| formula | symmetry | functional | atomic volume [Å³ per atom] |
|---|---|---|---|
| Y5RuCu4 intermetallic | P4/mmm, #123 | MACE-MPA-0 (machine-learned potential) | 21 |
| Ga2STe2 | Imm2, #44 | hybrid DFT (HSE06) | 30 |
| Cu2HgSnTe4 | Fmm2 | PET-MAD-S 1.6 (machine-learned potential) | 30 |
| Ca2MgRh2 intermetallic | C2/m, #12 | DFT (r2SCAN) | 21 |